DFT results

Calculations on Ni₂FeSe₃ (nickel iron selenide) [P2₁/m, No. 11] with r2SCAN+rVV10 yield a zz component of the Fe electric-field-gradient tensor in its principal axis system of -4.15 ×10²¹ V/m² and an asymmetry parameter of the electric field gradient at Fe of 0.09.
Calculations on intermetallic SrRhSn₄ [Cmcm, No. 63] with r2SCAN meta-GGA yield a plasma energy ħω_p of 4.47 eV, a square root of the mean-square Fermi velocity of 7.03 ×10⁵ m/s, a ρ_0 × λ of 18.4 ×10⁻¹⁶ Ω m², a ħω_p,min of 3.79 eV, a plasma frequency along the direction where it is highest of 4.82 eV and a figure of merit ρλ along the optimal transport axis of 15.6 ×10⁻¹⁶ Ω m².
With r2SCAN meta-GGA, we obtain for BaAu₄Al₈Si (barium gold aluminum silicide) [I4/mmm, No. 139] an interband ε_2 at 0.5 eV of 110, an interband ε_2 at 0.75 eV of 60, an interband ε_2 at 1 eV of 30, an interband ε_2 at 1.25 eV of 15, an interband ε_2 at 1.5 eV of 10 and an interband ε_2 at 2 eV of 8.4.
Calculations on Ra₂AcBiO₆ (radium actinium bismuth oxide) [R3̄, No. 148] with HSE06 hybrid DFT yield a theoretical smallest direct band-gap energy E_g,dir of 3.85 eV, a theoretical E_g^SOC of 3.12 eV and a theoretical E_g^dir (with SOC) of 3.89 eV.
With r2SCAN meta-GGA, we obtain for Pd4Cu5Ge [P-1] an elastic tensor component C11 of 264 GPa, an elastic tensor component C12 of 117 GPa, an elastic tensor component C13 of 128 GPa, an elastic tensor component C22 of 247 GPa, an elastic tensor component C23 of 131 GPa and an elastic tensor component C33 of 262 GPa.
With r2SCAN+U, we obtain for BaSrPbMn2Al9O20 [P1] a d_NN(Al–O) of 1.74 Å, a d_NN(Mn–O) of 1.86 Å, a d_NN(Pb–O) of 2.36 Å, a d_NN(Sr–O) of 2.48 Å and a d_NN(Ba–O) of 2.65 Å.
Calculations on Ba₂LaNbO₆ (barium lanthanum niobium oxide) [I4/m, No. 87] with r2SCAN meta-GGA yield a d_NN(Nb–O) of 2.00 Å, a d_NN(La–O) of 2.38 Å and a d_NN(Ba–O) of 2.78 Å.
With r2SCAN meta-GGA, we obtain for AgScSnSeS₂ [Cmcm, No. 63] a formation enthalpy of -1.02 eV/atom.
Calculations on Cu2HgSiTe2Se2 [C2] with r2SCAN+rVV10 yield a shear modulus G of 24.2 GPa, an elastic modulus (E) of 64.4 GPa, a Poisson's coefficient ν of 0.33, a theoretical density of 6.44 g/cm³, a K of 62.5 GPa and an A^U of 0.94.
With HSE06 hybrid DFT, we obtain for vanadium oxydifluoride [C2, No. 5] a theoretical bandgap energy of 2.95 eV.
Calculations on Fe₂RhCl₈ (iron rhodium chloride) [Cm, No. 8] with r2SCAN+U+rVV10 yield a net spin moment of 0.00 Bohr magnetons per atom.
Calculations on Li₄CrPo₃O₁₂ [P2, No. 3] with r2SCAN meta-GGA yield a mean atomic volume of 11.8 Å³ per atom.
With r2SCAN+rVV10, we obtain for Cs₆Cd₂O₅ (cesium cadmium oxide) [Cm, No. 8] a d_NN(Cd–O) of 2.08 Å and a d_NN(Cs–O) of 2.79 Å.
With r2SCAN meta-GGA, we obtain for the 189Os Mössbauer spectrum of Ca₂HgOsO₆ (calcium mercury osmium oxide) [R3, No. 146] an Os Mössbauer isomer shift with respect to the ¹⁸⁹Ir source of -1.09 mm/s.
With HSE06 hybrid DFT, we obtain for intermetallic LaCo₃Ni₂ [P6/mmm, No. 191] a theoretical bandgap energy of 0.00 eV.
With r2SCAN meta-GGA, we obtain for Rh2CuB [Cmcm] a mean atomic volume of 11.5 Å³ per atom.